Computed values

crystal & space group & system & functional & remark & ionization energy from the highest occupied level [eV] \\
\hline
BaTiO3 (110) & #99 & tetragonal perovskite structure, 16.8 Å slab, a cut that shares one atomic plane's atoms between the two sides, with O outermost on both sides, reconstructed in a cell of 6.96 × 6.96 Å at 107° & r2SCAN meta-GGA & in r2SCAN the structure is unstable, or nearly so, even before it's strained; may depend on the slab's thickness; may be a surface state & 6.23 \\